DFT results

Task: estimate the DFT-r2SCAN result for LaRh2In5 (Immm).
Answer: resistivity times mean free path along worst axis 24.3 ×10⁻¹⁶ Ω m²

Q: What does r2SCAN+U give for Na2CoV2O4F6·2H2O (P21/c)?
A: The electron density of states mass is 4.9 m_e, the effective density of conduction states at 300 K is 2.8e+20 per cm³, the distance to the next conduction band of its spin is 0.00 eV, the distance to the conduction bottom of the other spin is 0.02 eV, the hole mass is 8.4 m_e and the hole density of states mass is 8.5 m_e.